Calculated properties

Formula	Space group	Functional	Result
Ba3Sr2Mg2Au4	P-3m1	r²SCAN+rVV10	magnitude of the Mg quadrupole coupling constant 10.2 MHz; highest zero-field quadrupole resonance frequency of the Mg nuclei 3.06 MHz
orthorhombic Al2MnTi8	Immm	r2SCAN	magnitude of the Al quadrupole coupling constant 2.92 MHz; highest zero-field quadrupole resonance frequency of the Al nuclei 0.809 MHz
hexagonal Sn3PdRu2Sc3	P-62m	r2SCAN	magnitude of the Ru quadrupole coupling constant 119 MHz; highest zero-field quadrupole resonance frequency of the Ru nuclei 35.7 MHz; main component V_zz of the EFG tensor at Pd 7.29 ×10²¹ V/m²; Pd-site field-gradient asymmetry parameter 0.00; magnitude of the Pd quadrupole coupling constant 116 MHz; highest zero-field quadrupole resonance frequency of the Pd nuclei 34.9 MHz
rhombohedral Pd6La2Si	R-3m	r2SCAN	magnitude of the Pd quadrupole coupling constant 159 MHz; highest zero-field quadrupole resonance frequency of the Pd nuclei 42.7 MHz; main component V_zz of the EFG tensor at Si -2.22 ×10²¹ V/m²; Si-site field-gradient asymmetry parameter 0.00
hexagonal Bi2CoTi6	P-62m	r2SCAN	magnitude of the Bi quadrupole coupling constant 143 MHz; highest zero-field quadrupole resonance frequency of the Bi nuclei 23.7 MHz
orthorhombic SnNiGd	Pnma	r2SCAN	magnitude of the Ni quadrupole coupling constant 8.97 MHz; highest zero-field quadrupole resonance frequency of the Ni nuclei 5.08 MHz; main component V_zz of the EFG tensor at Sn 9.52 ×10²¹ V/m²; Sn-site field-gradient asymmetry parameter 0.03
LaMgGa2	Pnma	r2SCAN	magnitude of the Mg quadrupole coupling constant 2.92 MHz; highest zero-field quadrupole resonance frequency of the Mg nuclei 0.824 MHz
Tl2ScInI6	R3	r²SCAN+rVV10	magnitude of the In quadrupole coupling constant 32.8 MHz; highest zero-field quadrupole resonance frequency of the In nuclei 5.46 MHz